crystal, space group, theory, remark, result, expt.
trigonal Ru16BiBa7O48, P31m, r²SCAN, the magnetic order is undecided, largest atomic moment 1.37 μB; magnetisation 0.01 T, -
W18O49, P2/m, r2SCAN+U+rVV10, the magnetic order is undecided, largest atomic moment 0.43 μB; magnetisation 0.00 T; size of the spin polarisation at Fermi level 0.00 %; lead of parallel spins over the best other order -8 meV per magnetic atom, -
monoclinic HgCuF5, C2/m, r²SCAN, -, largest atomic moment 1.13 μB; magnetisation 0.00 T; lead of parallel spins over the best other order -168 meV per magnetic atom, -
orthorhombic AgDy2O4, Cmce, r2SCAN+rVV10, 4f moments left out, largest atomic moment 0.20 μB; magnetisation 0.00 T; lead of parallel spins over the best other order -10 meV per magnetic atom, -
CaCoO3, Cmcm, r²SCAN, the magnetic order is undecided, largest atomic moment 0.66 μB; magnetisation 0.24 T; size of the spin polarisation at Fermi level 100 %; lead of parallel spins over the best other order 3 meV per magnetic atom, -
rock-salt MnTe, Fm-3m, r²SCAN, -, largest atomic moment 4.41 μB; magnetisation 0.00 T; lead of parallel spins over the best other order -79 meV per magnetic atom, "MnTe (NiAs type, P63/mmc): ordered moment 5 μB (for Mn)"
G-phase Co16Sc6Si7, -, r²SCAN, -, largest atomic moment 1.23 μB; magnetisation 0.00 T; size of the spin polarisation at Fermi level 0.00 %; lead of parallel spins over the best other order -17 meV per magnetic atom, -
orthorhombic CrZrSi, Pnma, r²SCAN, -, largest atomic moment 2.72 μB; magnetisation 0.00 T; size of the spin polarisation at Fermi level 0.00 %; lead of parallel spins over the best other order -217 meV per magnetic atom, -
CuFeO3, C2/m, r2SCAN+U, the magnetic order is undecided, largest atomic moment 3.79 μB; magnetisation 0.00 T; size of the spin polarisation at Fermi level 0.00 %; lead of parallel spins over the best other order -1 meV per magnetic atom, -
orthorhombic SnCoY, Pnma, r²SCAN, -, largest atomic moment 1.66 μB; magnetisation 0.00 T; size of the spin polarisation at Fermi level 0.00 %; lead of parallel spins over the best other order -52 meV per magnetic atom, -
triclinic Mn13Ge2, P-1, r2SCAN+rVV10, -, largest atomic moment 3.74 μB; magnetisation 0.00 T; size of the spin polarisation at Fermi level 0.00 %, -
rhombohedral NiBa3O4, R-3c, r²SCAN, the magnetic order is undecided, largest atomic moment 1.34 μB; magnetisation 0.16 T; lead of parallel spins over the best other order 0.0 meV per magnetic atom, -